DFT results

## PbSb2O6-type CaSb2O6 (space group P-31m)
r2SCAN shifted to the HSE06 gap results
E_onset (direct absorption, α = 1/μm): 5.13 eV
calculated absorption edge offset above Eg: 0.34 eV
E_onset (direct absorption, α = 10/μm): 5.82 eV
direct absorption coefficient at 589 nm: 0.00 per μm
photovoltaic efficiency limit of a 0.5 μm film from direct optical transitions: 0.0 %

## In2Se2S (space group I41md)
r2SCAN+rVV10 results
sulfur 3p band centre (filled states only, valence band top at zero): -1.69 eV

## Cs3TlFe2Cl8 (space group C2, #5)
r2SCAN+U+rVV10 results
formation enthalpy: -1.67 eV atom⁻¹

## ordered W0.5Mo0.5Te0.5S1.5 (space group P3m1, #156)
r2SCAN+rVV10 results
partial DOS of W 5d states at EF per eV and W atom: 0.006
partial DOS of Mo 4d states at EF per eV and Mo atom: 0.12
partial DOS of Te 5s states at EF per eV and Te atom: 0.00
partial DOS of Te 5p states at EF per eV and Te atom: 0.19
partial DOS of S 3p states at EF per eV and S atom: 0.004

## K2Cu2NpSe4 (space group C2/m, #12), recoil-free γ-ray resonance absorption by neptunium-237
r2SCAN+rVV10 results
Np Mössbauer shift δ (w.r.t. NpAl2): 4 mm/s

## Rb2CdPu3O12 (space group P1, #1)
r2SCAN results
atomic volume: 18.4 Å^3/atom

## Cu2V7S12 (space group P-1)
r2SCAN results
DOS at the Fermi level: 0.20 per eV per atom

## PbSnBr4 (space group C2/m)
r2SCAN+rVV10 shifted to the HSE06 gap results
refractive index at 589 nm normal to the bc plane: 2.33
real part of the refractive index for E ∥ c at 589 nm: 2.42
index of refraction for b-polarized light (589 nm): 2.42

## MnPd15Sb4 (space group P4/mmm, #123), recoil-free γ-ray resonance absorption by antimony-121
r2SCAN results
mean isomer shift δ with respect to InSb: 0.51 mm/s

## RbSb(AsO4)2 (space group R-3, #148)
r2SCAN results
CBM effective mass: 0.63 m₀

## YPd6P4 (space group P-6m2, #187)
r2SCAN results
reflectance dip wavelength: 470 nm
minimum reflectance of the dip: 36 %

## TiV5 (space group C2/m, #12)
r2SCAN results
maximum ρλ over the transport axes: 14.8 ×10⁻¹⁶ Ω m²

## Ca6PtTe2 (space group P-62m)
r2SCAN+rVV10 results
plasma frequency: 0.97 eV
Fermi-surface rms average of vF: 1.53 ×10⁵ m/s
product of resistivity and mean free path: 88.2 ×10⁻¹⁶ Ω m²
ħω_p,min: 0.92 eV
maximum plasma frequency: 0.99 eV
best-axis ρλ: 83.7 ×10⁻¹⁶ Ω m²

## NiNb3(PO4)6 (space group P1, #1)
HSE06 results
calculated Eg: 2.06 eV

## PtCrTaO6 (space group P42nm)
r2SCAN+U results
CBM effective mass: 0.95 m₀

## NbMn2B4 (space group Immm, #71)
r2SCAN results
partial DOS of Nb 4d states at EF per eV and Nb atom: 0.40
partial DOS of Mn 3d states at EF per eV and Mn atom: 0.53
partial DOS of B 2p states at EF per eV and B atom: 0.066